Calculated properties

[r2SCAN+D3(BJ)] Zn3SSeTe (space group Cm): mean clamped-ion dielectric constant = 6.633, long-wavelength index of refraction (isotropic average) = 2.575
[HISS] ordered CdS0.25Se0.75 (space group R3m), (0001) plane strained biaxially by +1%: V/N = 27.9 Å3/atom
[GLLB-SC] ordered Ga0.5Al0.5Sb (space group P3m1), uniaxial [0001] strain of +2%, laterally clamped: calculated lowest direct band-gap energy E_dir = 0.424 eV
[r2SCAN] Cs2GeP2 (space group Ibam) (remark: without LO-TO splitting): maximum zone-center phonon frequency (no LO-TO splitting) = 357 cm⁻¹
[HSE06] CdHg2ZnSTe3 (space group Amm2): formation energy from the elements = -0.40 eV atom⁻¹
[PET-MAD-S 1.6 (machine-learned potential)] AgPdIn2Bi2 (space group F222): formation energy from the elements = -0.10 eV atom⁻¹
[HSEsol] GaAl5NAs5 (space group P3m1): electron effective mass = 0.15 m_0
[PBEsol] PdCu4 (space group I4/m), +0.75% axial strain in the [001] direction: lowest optical-branch frequency at the BZ center (negative for an imaginary mode) = 149.0 cm⁻¹
[PBEsol] BeGa2SiN4 (space group I-42m): C13 = 155.2 GPa, C33 = 324.8 GPa, C44 = 179.4 GPa, isotropic Poisson ratio (VRH) = 0.240, vL (polycrystal) = 8.788 km s⁻¹, S-wave velocity of the polycrystalline material = 5.141 km s⁻¹
[MGGAC] Mg2CdZnTe4 (space group P-42m): hole conductivity effective mass (directional harmonic mean) = 0.418 m_0
[r2SCAN] RbCsZn2As2 (space group P-3m1): lowest optical-branch frequency at the BZ center (negative for an imaginary mode) = 43.86 cm⁻¹
[PBEsol] L21 ScCu2Ga: λep = 0.356, electronic mean free path ℓ at 300 K = 7.736 nm